{"formula": "tetragonal Ta3Si", "sg": "I-4, no. 82", "measured": "Ta3Si (PTi3 type, P42/n): density = 14.11 g/cm³", "xc": "DFT-r2SCAN", "ρ [g/cm³]": 14.09, "energy above the lowest-energy combination of other phases [meV/atom]": 27, "E_coh per atom [eV atom⁻¹]": 7.59, "total density of states (TDOS) at EF [per eV per atom]": 0.52}
{"formula": "trigonal Ti13Nb4O4N15", "sg": "P-3m1, no. 164", "case": "without spin polarization", "xc": "DFT-r2SCAN", "ρ [g/cm³]": 5.73, "E_coh per atom [eV atom⁻¹]": 6.66, "total density of states (TDOS) at EF [per eV per atom]": 0.385}
{"formula": "CsZr3Ta6N12", "sg": "P31m", "case": "no spin", "xc": "DFT-r2SCAN", "ρ [g/cm³]": 8.47, "E_coh per atom [eV atom⁻¹]": 6.90, "total density of states (TDOS) at EF [per eV per atom]": 0.296}
{"formula": "hexagonal LaNb3O6", "sg": "P63/mcm, no. 193", "xc": "DFT-r2SCAN", "ρ [g/cm³]": 6.26, "energy above the lowest-energy combination of other phases [meV/atom]": -48, "E_coh per atom [eV atom⁻¹]": 7.02}
{"formula": "hexagonal Zr6CoAu2", "sg": "P-62m, no. 189", "xc": "DFT-r2SCAN", "ρ [g/cm³]": 9.13, "energy above the lowest-energy combination of other phases [meV/atom]": 49, "E_coh per atom [eV atom⁻¹]": 5.42, "total density of states (TDOS) at EF [per eV per atom]": 1.29}
{"formula": "HfNbB2", "sg": "Cmcm", "xc": "DFT-r2SCAN", "ρ [g/cm³]": 9.72, "energy above the lowest-energy combination of other phases [meV/atom]": 86, "E_coh per atom [eV atom⁻¹]": 7.04, "total density of states (TDOS) at EF [per eV per atom]": 0.31}
{"formula": "Sn7Ge9O24", "sg": "R3", "xc": "DFT-r2SCAN", "ρ [g/cm³]": 5.07, "energy above the lowest-energy combination of other phases [meV/atom]": 37, "E_coh per atom [eV atom⁻¹]": 4.77}
{"formula": "HfFeSn", "sg": "F-43m", "xc": "DFT-r2SCAN", "ρ [g/cm³]": 9.75, "energy above the lowest-energy combination of other phases [meV/atom]": 129, "E_coh per atom [eV atom⁻¹]": 4.90, "total density of states (TDOS) at EF [per eV per atom]": 0.38}
{"formula": "tetragonal Ir3Si", "sg": "I4/mcm, no. 140", "measured": "density = 18.52 g/cm³ (SeTl type)", "xc": "DFT-PBEsol", "ρ [g/cm³]": 18.48, "energy above the lowest-energy combination of other phases [meV/atom]": -2, "total density of states (TDOS) at EF [per eV per atom]": 0.58}
{"formula": "monoclinic Ni9Pd2B10", "sg": "C2/m, no. 12", "xc": "DFT-r2SCAN", "ρ [g/cm³]": 7.81, "energy above the lowest-energy combination of other phases [meV/atom]": 36, "E_coh per atom [eV atom⁻¹]": 5.55, "total density of states (TDOS) at EF [per eV per atom]": 0.29}
{"formula": "HgMoTe2", "sg": "P-6m2", "xc": "r2SCAN+rVV10", "ρ [g/cm³]": 8.57, "E_coh per atom [eV atom⁻¹]": 3.14}
{"formula": "orthorhombic Ti12NiAl6Si17", "sg": "Amm2, no. 38", "xc": "DFT-PBEsol", "ρ [g/cm³]": 4.12, "energy above the lowest-energy combination of other phases [meV/atom]": 53, "total density of states (TDOS) at EF [per eV per atom]": 0.46}